DFT results

Q: What does DFT-PBEsol give for interstitial H (Hᵢ) diffusion in monoclinic HfO₂ (path: the lowest for long-range travel within one plane, charge +1) (remark: a rival form or path lies close; not checked against measurements)?
A: The minimum eigenvalue of ΔPij = Pij(saddle) − ⟨Pij(ground state)⟩, averaged over orientations, P being the elastic dipole tensor (positive for expansion) is -3.8 eV, the middle principal value of the elastic dipole difference between the transition state and the orientational average of the ground state, positive for expansion is 1.5 eV and the largest principal value of the saddle-point elastic dipole tensor relative to the orientationally averaged ground-state dipole tensor (positive for lattice expansion) is 6.4 eV.

Q: What does DFT-PBEsol give for As migration by the interstitial mechanism in 3C-SiC in F-43m (path: the lowest for long-range travel, charge +1) (remark: a change of spin could lower the barrier; a rival form or path lies close; not checked against measurements)?
A: The minimum eigenvalue of ΔPij = Pij(saddle) − ⟨Pij(ground state)⟩, averaged over orientations, P being the elastic dipole tensor (positive for expansion) is -19.0 eV, the middle principal value of the elastic dipole difference between the transition state and the orientational average of the ground state, positive for expansion is -14.1 eV and the largest principal value of the saddle-point elastic dipole tensor relative to the orientationally averaged ground-state dipole tensor (positive for lattice expansion) is 8.5 eV.

Q: What does DFT-HSE06 give for C migration by the vacancy mechanism in wurtzite AlN in P63mc (path: the lowest for long-range travel within one plane, on N's site, paired with a vacancy of N, charge +2) (remark: a rival form or path lies close; not checked against measurements)?
A: The minimum eigenvalue of ΔPij = Pij(saddle) − ⟨Pij(ground state)⟩, averaged over orientations, P being the elastic dipole tensor (positive for expansion) is -8.4 eV, the middle principal value of the elastic dipole difference between the transition state and the orientational average of the ground state, positive for expansion is 0.4 eV and the largest principal value of the saddle-point elastic dipole tensor relative to the orientationally averaged ground-state dipole tensor (positive for lattice expansion) is 13.9 eV.

Q: What does DFT-r2SCAN give for interstitial N (Nᵢ) diffusion in beta-Ga₂O₃ (path: the lowest for long-range travel along one line, charge +3) (remark: a rival form or path lies close; not checked against measurements)?
A: The minimum eigenvalue of ΔPij = Pij(saddle) − ⟨Pij(ground state)⟩, averaged over orientations, P being the elastic dipole tensor (positive for expansion) is -3.5 eV, the middle principal value of the elastic dipole difference between the transition state and the orientational average of the ground state, positive for expansion is -2.5 eV and the largest principal value of the saddle-point elastic dipole tensor relative to the orientationally averaged ground-state dipole tensor (positive for lattice expansion) is 6.4 eV.